DFT results

bare Al(111), ordered monolayer of the sulfonic acid C10H5F17O3S (R-SO3H → RSO3* + ½ H2, R = 1H,1H,2H,2H-perfluorodecyl), 3.63 molecules per nm², 1 per cell by rev-vdW-DF2 -> tail gauche bond count 0 per cell, ⟨N_bonds⟩ (molecule–surface) 2 per molecule, average O–Al bond length (molecule–surface) 1.94 Å
amorphous In-Ga-Zn oxide (In:Ga:Zn = 2:1:2), In atom (bonded to 5 O; 3.41 Å from the defect) at an O vacancy (charge 0; the missing O was bonded to 2 Ga and 1 Zn; nearest metals Ga at 1.3 Å, Zn at 1.9 Å, Ga at 2.7 Å, Zn at 2.8 Å and In at 3.4 Å) by HSE06 on r2SCAN geometries (remark: such values missed their lab check, which had only other elements; a learned potential made the glass; includes a lasting rearrangement of the glass) -> quadrupole coupling constant C_Q of ¹¹⁵In 133 MHz
α-cristobalite SiO2(101) with a single-silanol density of 4.9 nm⁻², band of the Hf-O stretch of OH bonded to Hf (mixed with the bend of OH bonded to Hf; the 3rd highest in wavenumber of 3 such; 2 modes per cell) at the reacting site before the step Hf-O-H* + SiH(NMe2)3 → Hf-O-SiH(NMe2)2* + HNMe2 (earlier: HfCl4 binds at O-H and loses Cl as HCl, then H2O replaces the grafted group's Cl with OH, releasing HCl (three times)), supercell cross-section 1.6 nm² by r2SCAN+rVV10 (remark: such values missed their lab check in r2SCAN+rVV10) -> position of the band's lowest-lying mode in the harmonic approximation 536 cm⁻¹, harmonic wavenumber of the highest mode in the band 552 cm⁻¹, harmonic infrared absorption frequency for surface-normal polarisation 538 cm⁻¹, infrared absorption wavenumber (harmonic approx., in-plane field) 546 cm⁻¹
β-Ga2O3 (space group C2/m, monoclinic), substitutional Cd on the Ga site, ground-state configuration in each charge state by DD-r2SCAN (remark: the supercell may bias an open shell's anisotropy; not checked against measurements) -> slope of the defect formation energy versus biaxial strain in the (001) plane (tensile positive) for charge state 0 -196 meV/%, ∂E_form/∂ε for [100] uniaxial loading with free lateral relaxation, tensile strain positive, charge 0 -40 meV/%